At the DFT-r2SCAN level, an O atom (bonded to 3 Ga; to 3 Ga and 1 Zn without the defect; 1.67 Å from the defect) at interstitial H (charge -1; as a hydroxyl; nearest metals In at 2.6 Å, In at 2.6 Å, Ga at 2.7 Å, Ga at 2.8 Å and In at 2.8 Å) in low-density a-InGaZnO4 model with ρ = 5.24 g·cm⁻³ (remark: not checked against measurements; a learned potential made the glass; metals trap two of the electrons, and in HSE06 such forms are almost never as stable as charge +1; without the cell's charged background, about 0.2 eV higher per unit of positive charge; with the core hole its sign may differ) shows an initial-state O 1s core-level binding energy shift relative to the O average in the defect-free film of 0.14 eV and an initial-state contribution to the O 1s binding energy shift, referenced to the same atom with no defect present of -0.74 eV.